Simulation summary

## Ti2Pt3Ni3 [Pmmm], -0.5% uniaxial strain along [010]
PBEsol results
total energy per atom referenced to zero strain: 0.302 meV atom⁻¹
uniaxial stress (tension positive): -1.240 GPa

## intermetallic Rh6CuNiAl4 [I4/mmm, tetragonal], -2.4% biaxial strain in the (001) plane
PBEsol results
electronic density of states near the Fermi level (within about 0.4 eV): 0.717 states/eV per atom
spin polarization around the Fermi energy: -22.01 %
maximum site-projected spin moment: 0.769 Bohr magnetons
mean in-plane stress (negative in compression): -6.670 GPa